Computed values

## rhombohedral ZnInGaO₄ (R3m), Mg_In center
r2SCAN with HSE06 band edges results
(0/1−) thermodynamic transition level above the valence band edge: 0.60 eV
(0/1−) thermodynamic transition level below the conduction band edge: 2.40 eV

## kyawthuite (BiSbO₄), Oᵢ center
r2SCAN with HSE06 band edges results
(4+/2+) thermodynamic transition level above the valence band edge: 0.21 eV
(4+/2+) thermodynamic transition level below the conduction band edge: 4.08 eV
(2+/1+) thermodynamic transition level above the valence band edge: 0.73 eV
(2+/1+) thermodynamic transition level below the conduction band edge: 3.56 eV
(1+/0) thermodynamic transition level above the valence band edge: 1.71 eV
(1+/0) thermodynamic transition level below the conduction band edge: 2.58 eV

## α-CuAlCl₄, Clᵢ center
DD-RSH-CAM results
remark: further charges may be stable
(0/1−) thermodynamic transition level above the valence band edge: 4.41 eV
(0/1−) thermodynamic transition level below the conduction band edge: 2.96 eV

## beta-NaGaO₂, V_O center, on the 4a site, fractional coordinates 0.04, 0.59, 0.36
HSE results
remark: further charges may be stable
(2+/0) thermodynamic transition level above the valence band edge: 2.23 eV
(2+/0) thermodynamic transition level below the conduction band edge: 2.43 eV

## B3 BeS, Al_Be center
HSE results
(1+/0) thermodynamic transition level above the valence band edge: 3.99 eV
(1+/0) thermodynamic transition level below the conduction band edge: 0.10 eV

## Ca2CuZn2P3 (P63/mmc), Li on Ca's site
HSE results
(0/1−) thermodynamic transition level above the valence band edge: 0.02 eV
(0/1−) thermodynamic transition level below the conduction band edge: 0.87 eV

## orthorhombic Ga₂Al₂As₂O₉ (Pbam), V_As center
r2SCAN with HSE06 band edges results
remark: further charges may be stable
(2−/3−) thermodynamic transition level above the valence band edge: 2.40 eV
(2−/3−) thermodynamic transition level below the conduction band edge: 2.60 eV

## alpha-Zn₂V₂O₇, Cl_O center, 8f site at (0.22, 0.42, 0.11)
r2SCAN with HSE06 band edges results
(1+/0) thermodynamic transition level above the valence band edge: 2.35 eV
(1+/0) thermodynamic transition level below the conduction band edge: 1.68 eV

## hexagonal CdS (P6₃mc), Dy_Cd center, 2b site (1/3, 2/3, 0.17)
HSE results
remark: 4f levels left out
(1+/0) thermodynamic transition level above the valence band edge: 2.14 eV
(1+/0) thermodynamic transition level below the conduction band edge: 0.03 eV

## β-SrNH, La_Sr center
HSE results
(1+/0) thermodynamic transition level above the valence band edge: 3.17 eV
(1+/0) thermodynamic transition level below the conduction band edge: 0.00 eV

## monoclinic BeAs₂ (C2/c), S_As center, 8f site at (0.17, 0.06, 0.93)
HSE results
(1+/0) thermodynamic transition level above the valence band edge: 0.53 eV
(1+/0) thermodynamic transition level below the conduction band edge: 0.49 eV

## orthorhombic ordered In₀.₅Al₀.₅N (Pmc2₁), Mn_In center
HSE results
(2+/1+) thermodynamic transition level above the valence band edge: 0.15 eV
(2+/1+) thermodynamic transition level below the conduction band edge: 2.35 eV
(1+/0) thermodynamic transition level above the valence band edge: 0.73 eV
(1+/0) thermodynamic transition level below the conduction band edge: 1.78 eV
(0/1−) thermodynamic transition level above the valence band edge: 1.66 eV
(0/1−) thermodynamic transition level below the conduction band edge: 0.85 eV

## zinc blende GaP (F-43m), Zn_Ga–V_Ga
r²SCAN results
remark: Zn_Ga–v_Ga can rearrange into a lower defect
(3−/4−) thermodynamic transition level above the valence band edge: 1.46 eV

## monoclinic TiGeO₄ (P2₁/c), Geᵢ center
DD-RSH-CAM results
(4+/3+) thermodynamic transition level above the valence band edge: 3.26 eV
(4+/3+) thermodynamic transition level below the conduction band edge: 0.96 eV
(3+/2+) thermodynamic transition level above the valence band edge: 3.70 eV
(3+/2+) thermodynamic transition level below the conduction band edge: 0.52 eV

## BaGeTeO6 (P-6c2), Te vacancy
HSE results
(2−/4−) thermodynamic transition level above the valence band edge: 4.38 eV
(2−/4−) thermodynamic transition level below the conduction band edge: 0.57 eV

## cubic Sc₂O₃, C_O center
DD-RSH-CAM results
(1−/2−) thermodynamic transition level above the valence band edge: 5.00 eV
(1−/2−) thermodynamic transition level below the conduction band edge: 2.29 eV